Computed values

r²SCAN+rVV10 run on Rb2Pd2NpTe4 (space group C2/m) finished: centre of gravity of the occupied Np 5f states with respect to the Fermi energy = -0.83 eV, Te 5s orbital occupancy per atom = 1.7, centre of gravity of the occupied Te 5s states with respect to the Fermi energy = -10.98 eV, Te 5p orbital occupancy per atom = 4.5, centre of gravity of the occupied Te 5p states with respect to the Fermi energy = -2.55 eV